Simulation summary

Within r2SCAN+rVV10 with HSE06 band edges, Si(100) on top of Pb2OClF(010) is found to have a valence band discontinuity ΔEv (positive if higher in Si) of 2.13 eV and a conduction band discontinuity ΔEc (positive if higher in Si) of -0.09 eV.